Computed values

Crystal; Symmetry; Method; Bulk elastic modulus [GPa]
Al12Rh16CsAs4; P4/mmm, #123; r2SCAN; 53
AgCu5Ba4; Amm2, #38; r2SCAN; 17
Re3WZr2; R-3, #148; r2SCAN; 255
CeSc2In9B12O36; P312, #149; r2SCAN; 169
Al2Pd2Mg; P4/mbm, #127; r2SCAN; 128
Hf3ScC3; P2/m, #10; r2SCAN+rVV10; 177
GaZn3Ni4; I4/mmm, #139; PBEsol; 175
KZr8Ge8Sb4Te4; Cmmm; r2SCAN+rVV10; 55